DFT results

ordered HfS0.25Se1.75 [P3m1] / r²SCAN / calculated lowest direct band-gap energy E_dir: 1.570 eV
MgAl2Se4 spinel / GW (G0W0 from r²SCAN) / calculated lowest direct band-gap energy E_dir: 3.041 eV
C5As4 [R3c] / HSE06+D3(BJ) / calculated lowest direct band-gap energy E_dir: 2.805 eV
hexagonal InGaO3 [P6_3/mmc] / HSE12 / calculated lowest direct band-gap energy E_dir: 4.038 eV; vs measured: InGaO3 (β-Ga2O3 type, C2/m): band gap = 3.3 eV (approximate)
lithium hafnium chloride (Li2HfCl6) [R-3] / LDA / calculated lowest direct band-gap energy E_dir: 4.128 eV
Pb3ZnSe2Te2 [R3m] / HSE06 / calculated lowest direct band-gap energy E_dir: 0.963 eV
Na3HF2 [Immm], uniaxial ε_[001] = +1.6%, ε⊥ = 0 / HSE06 / calculated lowest direct band-gap energy E_dir: 6.794 eV
ordered Mg0.5Zn0.5S [I-42d], uniaxially strained by +3% along [110] / mBJ / calculated lowest direct band-gap energy E_dir: 4.189 eV